Computed values

- Ho2Ni2In (space group #65): a learned potential, on slabs that it relaxed and DFT didn't Wulff-averaged surface energy from slabs optimized by a machine learning interatomic potential without DFT relaxation 1.47 J/m², surface area share of the dominant form in the equilibrium morphology (slabs relaxed by ML potential, not DFT) 33.5 %, flatness of the equilibrium crystal shape from slabs relaxed with a machine-learning potential rather than DFT 1.03, Wulff shape elongation (MLIP-relaxed slabs, no DFT relaxation) 1.02, sphericity Ψ of the Wulff construction from slabs optimized with a machine-learned interatomic potential and not with DFT 0.96
- AgMgGaTe3 (space group #8): r2SCAN+rVV10 density ρ 5.16 g/cm3, ΔE vs. competing phases 30 meV per atom, atomization energy per atom 3.08 eV per atom
- NbTeSe (space group #11): r2SCAN+rVV10 (remark: the magnetic order is undecided) net magnetization 0.00 μB/atom
- δ′-niobium mononitride: PBEsol enthalpy of formation -1.31 eV per atom [measured: NbN (ε, hexagonal, P63/mmc): formation enthalpy = -234 kJ/mol]
- Cs3Au2 (space group #62): r²SCAN G-modulus 4 GPa, Young modulus 11 GPa
- RbVN2 (space group #122), (112) slab: r²SCAN surface energy γ 1.37 J/m²
- La2AlCrO6 (space group #14): r²SCAN enthalpy of formation -3.40 eV per atom
- Sc4InN3 (space group #194): r²SCAN net magnetization 0.00 μB/atom
- GeSiS4 (space group I-4): a calculation of effective masses (r2SCAN on HSE06's structure, without spin-orbit coupling) splitting between the top two valence bands at the VBM 0.55 eV
- AgZnGaSe3 (space group #122): r²SCAN enthalpy of formation -0.63 eV per atom
- BaGe3SiO9 (space group #188): r²SCAN G-modulus 61 GPa, Young modulus 158 GPa
- Y2HfO5 (space group #63): evGW0 from r2SCAN smallest direct gap from eigenvalue self-consistent GW0 6.73 eV
- In6SnBr8 (space group #148), (3-1-21) slab: r2SCAN+rVV10 surface energy γ 0.20 J/m²
- Li2AlBO4 (space group #82): r²SCAN computed electronic band gap 6.85 eV
- Ba2NiSi3 (space group P-62m): r²SCAN mean formation energy of a set of vacancies 1.08 eV
- Mn8Si2B3 (space group #59): r²SCAN (remark: the magnetic order is undecided) net magnetization 0.00 μB/atom